Calculated properties

* monoclinic PrY3S6 [P21/m]: HSE06, without spin-orbit coupling (remark: 4f levels left out) calculated band gap in the photodiode 1.81 eV
* Ba<sub>3</sub>Sb<sub>2</sub>S<sub>7</sub> [C2/c], wavelength: 200, thickness: 2000, diameter: 50, bias: 3, gap: HSE06, bands: semilocal: HSE06, with r2SCAN's spin-orbit correction calculated band gap in the photodiode 2.76 eV
* SrBiO3 [P21/c], wavelength: 580, thickness: 500, diameter: 5, bias: 0, gap: G0W0, bands: semilocal: G0W0@r2SCAN, with r2SCAN's spin-orbit correction calculated band gap in the photodiode 1.21 eV
* Al<sub>3</sub>YCl<sub>12</sub> [P3<sub>1</sub>12]: HSE06, with r2SCAN's spin-orbit correction calculated band gap in the photodiode 5.55 eV
* MgBiO<sub>3</sub> [R3], wavelength: 430, thickness: 2000, diameter: 80, bias: 5, gap: HSE06, bands: semilocal: HSE06, with r2SCAN's spin-orbit correction calculated band gap in the photodiode 1.98 eV
* Hg<sub>2</sub>TeO<sub>5</sub> [Pna2<sub>1</sub>]: HSE06, with r2SCAN's spin-orbit correction calculated band gap in the photodiode 1.83 eV
* BaZn2O3 [Immm]: HSE06, with r2SCAN's spin-orbit correction calculated band gap in the photodiode 3.16 eV
* InGeTe<sub>3</sub> [R-3], wavelength: 980, thickness: 1500, diameter: 20, bias: 2, gap: HSE06, bands: hse06: HSE06, with r2SCAN's spin-orbit correction calculated band gap in the photodiode 0.99 eV
* Rb<sub>2</sub>S<sub>3</sub> [Cmc2<sub>1</sub>]: HSE06, with r2SCAN's spin-orbit correction calculated band gap in the photodiode 2.39 eV
* Ag2HgSiTe3Se [P1], wavelength: 940, thickness: 600, diameter: 5, bias: 1.2, gap: HSE06, bands: hse06: HSE06, with r2SCAN's spin-orbit correction calculated band gap in the photodiode 1.43 eV
* wurtzite-derived MgGeN<sub>2</sub>: HSE06, with r2SCAN's spin-orbit correction calculated band gap in the photodiode 4.18 eV
* AgAlS2 [P3m1], wavelength: 193, thickness: 2000, diameter: 50, bias: 3, gap: HSE06, bands: hse06: HSE06, with r2SCAN's spin-orbit correction calculated band gap in the photodiode 2.84 eV
* cubic AlLaO<sub>3</sub>: HSE06, with r2SCAN's spin-orbit correction calculated band gap in the photodiode 4.85 eV
* ordered Mg<sub>0.2</sub>Zn<sub>0.8</sub>O [P3m1], wavelength: 443, thickness: 2000, diameter: 50, bias: 3, gap: HSE06, bands: semilocal: HSE06, without spin-orbit coupling calculated band gap in the photodiode 2.73 eV
* HfCa<sub>2</sub>O<sub>4</sub> [Pbca]: HSE06, with r2SCAN's spin-orbit correction calculated band gap in the photodiode 6.06 eV
* ordered Sc<sub>0.5</sub>In<sub>0.5</sub>N [Pna2<sub>1</sub>]: HSE06, with r2SCAN's spin-orbit correction calculated band gap in the photodiode 3.09 eV
* spinel Rh<sub>2</sub>MgO<sub>4</sub>: HSE06, with r2SCAN's spin-orbit correction calculated band gap in the photodiode 3.11 eV
* Cs<sub>2</sub>SbBr<sub>5</sub> [I4mm]: HSE06, with r2SCAN's spin-orbit correction calculated band gap in the photodiode 3.24 eV
* Na3Zn2SbO6 [C2/m]: HSE06, with r2SCAN's spin-orbit correction calculated band gap in the photodiode 4.00 eV
* Ga<sub>2</sub>SrBr<sub>6</sub> [R3]: HSE06, with r2SCAN's spin-orbit correction calculated band gap in the photodiode 4.16 eV
* Mg2HgTe3 [Cc]: HSE06, with r2SCAN's spin-orbit correction calculated band gap in the photodiode 1.78 eV
* AgHg2AlSe4 [I-42m]: HSE06, with r2SCAN's spin-orbit correction calculated band gap in the photodiode 0.90 eV
* BiSbS<sub>3</sub> [Pnma], wavelength: 980, thickness: 1500, diameter: 30, bias: 3, gap: HSE06, bands: hse06, hole mobility: 5.2: HSE06, with r2SCAN's spin-orbit correction (remark: with an input set by hand) calculated band gap in the photodiode 1.31 eV
* benitoite-type BaSi<sub>4</sub>O<sub>9</sub>: HSE06, with r2SCAN's spin-orbit correction calculated band gap in the photodiode 6.19 eV
* AlYSe<sub>3</sub> [Pnma], wavelength: 193, thickness: 2000, diameter: 80, bias: 5, gap: HSE06, bands: semilocal: HSE06, with r2SCAN's spin-orbit correction calculated band gap in the photodiode 1.35 eV
* ReNa<sub>5</sub>O<sub>6</sub> [C2/m]: HSE06, with r2SCAN's spin-orbit correction calculated band gap in the photodiode 3.65 eV
* GaInCuAgTe<sub>4</sub> [I-4]: HSE06, with r2SCAN's spin-orbit correction calculated band gap in the photodiode 0.88 eV
* Li<sub>8</sub>GeO<sub>6</sub> [P6<sub>3</sub>cm]: HSE06, with r2SCAN's spin-orbit correction calculated band gap in the photodiode 5.49 eV
* rock-salt ScN [Fm-3m], wavelength: 355, thickness: 2000, diameter: 80, bias: 5, gap: HSE06, bands: semilocal: HSE06, without spin-orbit coupling calculated band gap in the photodiode 0.91 eV
* Ge<sub>2</sub>MoO<sub>5</sub> [P2<sub>1</sub>/c], wavelength: 248, thickness: 2000, diameter: 50, bias: 3, gap: HSE06, bands: semilocal: HSE06, with r2SCAN's spin-orbit correction calculated band gap in the photodiode 2.49 eV
* ZnSr<sub>2</sub>S<sub>3</sub> [Pnma]: HSE06, with r2SCAN's spin-orbit correction calculated band gap in the photodiode 3.33 eV
* BaYCuS3 [Cmcm]: HSE06, with r2SCAN's spin-orbit correction calculated band gap in the photodiode 2.15 eV